α-cristobalite SiO2(101) with 4.9 single silanols per nm², band of the symmetric C-H stretch of CH3 bonded to C (one mode per cell) at the reacting site after the step O-SiMe3* + ZnEt2 → O-ZnEt* + SiMe3Et (earlier: SiMe3(NMe2) binds at O-H and loses NMe2 as HNMe2), 1.6 nm² cell by PBEsol (remark: not checked against measurements; the product may have lower forms) → integrated IR absorption intensity per cell, polarised along the surface normal 0.4 km/mol